| Compound | System | Theory | Remark | Result |
|---|---|---|---|---|
| free-standing (111) slab of polar orthorhombic (Pca21) HfO2 with 5 cation layers | polar along c, added F⁻/H⁺ ion pairs at 1 per 45 Å² cell, anion on the positive face and cation on the negative | r2SCAN+rVV10 | not checked against measurements | cation layer 1–2 spacing change vs. bulk (layer 1 at the positive polar face) 0.1 %; cation layer 2–3 spacing change vs. bulk (layer 1 at the positive polar face) -0.1 %; cation layer 3–4 spacing change vs. bulk (layer 1 at the positive polar face) 0.1 %; cation layer 4–5 spacing change vs. bulk (layer 1 at the positive polar face) -0.4 % |
| free-standing (001) slab of polar orthorhombic (Pca21) Hf0.5Zr0.5O2 with 12 cation layers | [001] polar axis, Hf and Zr on alternating atomic planes, adsorption of 2 H2O per face plus transfer of 1 H⁺ from the positive to the negative face in each 26 Å² cell | r2SCAN+rVV10 | not checked against measurements | cation layer 1–2 spacing change vs. bulk (layer 1 at the positive polar face) -0.2 %; cation layer 2–3 spacing change vs. bulk (layer 1 at the positive polar face) -0.5 %; cation layer 3–4 spacing change vs. bulk (layer 1 at the positive polar face) -0.2 %; cation layer 4–5 spacing change vs. bulk (layer 1 at the positive polar face) -0.1 %; cation layer 5–6 spacing change vs. bulk (layer 1 at the positive polar face) -0.1 %; cation layer 6–7 spacing change vs. bulk (layer 1 at the positive polar face) -0.1 % |
| free-standing (111) slab of polar orthorhombic (Pca21) ZrO2 with 5 cation layers | c as the polar axis, biaxial strain of -1.5%, OH⁻/H⁺ adsorbed on the positive/negative polar surfaces, 1 each per 44 Å² | r2SCAN+rVV10 | not checked against measurements | cation layer 1–2 spacing change vs. bulk (layer 1 at the positive polar face) 0.1 %; cation layer 2–3 spacing change vs. bulk (layer 1 at the positive polar face) -0.3 %; cation layer 3–4 spacing change vs. bulk (layer 1 at the positive polar face) 0.1 %; cation layer 4–5 spacing change vs. bulk (layer 1 at the positive polar face) -0.3 % |